{"compound": "tetragonal GeMgRb2Te4", "space_group": "I-42m", "system": "-0.8% equibiaxial strain in (100)", "method": "r²SCAN", "ΔE vs. the undeformed cell [meV per atom]": 0.629, "mean in-plane stress σ∥ (positive = tensile) [GPa]": -0.354}
{"compound": "monoclinic AlAuS2", "space_group": "P2/c", "system": "+1.5% strain applied along the [001] axis", "method": "r2SCAN+rVV10", "ΔE vs. the undeformed cell [meV per atom]": 1.610, "σ (uniaxial, tension positive) [GPa]": 1.835}